Calculated properties

Crystal	Space group	System	Functional	Result
CGa₃N₃Si	Pm	T/K = 600	r²SCAN	cubic anharmonic force as a percentage of the harmonic force at classical thermal displacements 18; percentage of the inverse lifetime of heat-carrying phonons due to four-phonon collisions 6; coherence contribution to lattice thermal conductivity in percent 0.00
RbNaO	P4/nmm	at 300 K	r²SCAN	median group velocity of heat-carrying phonons along the direction of lowest thermal conductivity 1.4 km s⁻¹; τ_median of heat carriers along the axis of smallest κ 3.4 ps
anticotunnite Cs₂S	-	T/K = 300	r2SCAN+rVV10	cubic anharmonic force as a percentage of the harmonic force at classical thermal displacements 27; percentage of the inverse lifetime of heat-carrying phonons due to four-phonon collisions 18; coherence contribution to lattice thermal conductivity in percent 23
CrGaO₆Te	P4₂nm	-	r2SCAN+U	Ga RMS displacement per axis at 298 K 0.058 Å; Cr RMS displacement per axis at 298 K 0.052 Å; Te RMS displacement per axis at 298 K 0.046 Å; O RMS displacement per axis at 298 K 0.068 Å
CsS₂Tb	R3̄m	p-type carriers	r2SCAN with spin–orbit coupling	maximum power factor divided by relaxation time at 300 K with a Seebeck coefficient magnitude of at least 100 μV/K 7.5 ×10¹⁰ W/(m K² s)
tavorite-type FFeLiO₄S	-	-	r2SCAN+U and HSE06	static k value 6.8
La₃OSn	Pm3̄m	-	PBEsol with spin–orbit coupling	high-energy cut-off of the phonon spectrum 48 meV
Cs3TbF6	Fm-3m	holes	r2SCAN with spin–orbit coupling	S (300 K, doping 1e+18 cm⁻³) 730 uV/K; S (300 K, doping 1e+19 cm⁻³) 532 uV/K; S (300 K, doping 1e+20 cm⁻³) 335 uV/K; S (300 K, doping 1e+21 cm⁻³) 156 uV/K